Computed values

MgCaGe(110) (space group F-43m, cubic), 4.8 Å film by HSE06@PBE → CBM depth below vacuum 2.5 eV
β-copper aluminum oxide(100), 10.4 Å film by GGA-PBEsol → CBM depth below vacuum 4.1 eV
monoclinic zirconia(100), 10.1 Å film by PBE0@PBE → CBM depth below vacuum 2.7 eV [measured: ZrO2 (phase not stated): electron affinity 2.5 eV]
orthorhombic zinc monoantimonide(010) (space group Pbca, orthorhombic), 7.7 Å film by WC → CBM depth below vacuum 3.9 eV
AlBN2(11-20) (space group R3m, rhombohedral), 5.7 Å film by HSE06@PBE → CBM depth below vacuum 2.3 eV
GaIn2Sb3(010) (space group Imm2, orthorhombic), 13.8 Å film by PW91 → CBM depth below vacuum 4.1 eV
Al2InN3(110) (space group Cmc2_1, orthorhombic), 14.7 Å film by r²SCAN → CBM depth below vacuum 3.4 eV
hexagonal gallium telluride (space group P6_3/mmc, hexagonal), sheet, 2 layers by r2SCAN+D3(BJ) → CBM depth below vacuum 3.9 eV